Simulation summary

Al2Te5 (C2/m); r²SCAN+rVV10; electron effective mass m* 0.45 m_0
TlHgInTe$_4$ (thallium mercury indium telluride) (I-4, No. 82); r²SCAN with spin-orbit coupling; uniaxial spin fraction at the CB edge (r2SCAN) 50 %; overall weight of one spin axis in the CB-edge spin texture with the r2SCAN meta-GGA 50 %; r2SCAN VBM valley splitting 0.000 meV
HgZnSe$_4$C$_4$N$_4$ (I-4, No. 82); DFT-HSE06; computed bandgap energy 3.30 eV
Ag$_2$HgAl$_2$Se$_5$ (silver mercury aluminum selenide) (Cm, No. 8); DFT-r2SCAN; E$_{form}$ -0.61 eV/atom
Ca3GeSe2S2 (Cm); r²SCAN, without spin-orbit coupling; electron effective mass m* 0.25 m_0
rocksalt LaO; DFT-r2SCAN; ω$_{log}$ (r2SCAN) 15.1 meV; clean-limit London penetration depth (r2SCAN) 43 nm; ξ$_{clean}$ (r²SCAN) 35 nm; relative spread of the superconducting gap Δ$_k$ across the Fermi surface in r2SCAN 22 %; electron–phonon coupling constant times mean square phonon energy in r2SCAN 444 meV²
MgLaSiB$_3$ (I4/mmm, No. 139); DFT-r2SCAN; E$_{form}$ -0.56 eV/atom
Mg$_2$Ir$_3$As (magnesium iridium arsenide) (P6$_3$/mmc, No. 194); DFT-PBEsol; calculated density 12.28 g/cm³; electronic DOS g(E$_F$) 0.54 per eV per atom
SnSe$_2$O$_6$ (P2$_1$/c, No. 14); DFT-r2SCAN; highest zone-centre vibrational wavenumber excluding the longitudinal-optical (LO) shift 888 cm^-1; phonon frequency ω of the strongest Raman-active mode with 120 < ω < 400 cm⁻¹ 270 cm^-1; Raman efficiency of the most intense line between 120 and 400 cm⁻¹ 80.8 10⁻⁹ per cm and steradian; Raman efficiency summed over all non-longitudinal modes between 120 and 400 cm⁻¹ 175.9 10⁻⁹ per cm and steradian; fraction of the full spectrum's integrated Raman intensity due to the strongest line from 120 to 400 cm⁻¹ 10 %
ScAlO3 (P63/mmc); DFT-HSE06; computed min. direct gap 6.30 eV
NbBr$_2$Cl$_3$ (C2/m, No. 12); r²SCAN+rVV10; calculated density 3.57 g/cm³; signed distance to the hull of all other phases (positive above) 3 meV per atom; cohesion energy 3.63 eV/atom
KPb(CO3)F (P-6m2); DFT-r2SCAN; computed bandgap energy 3.57 eV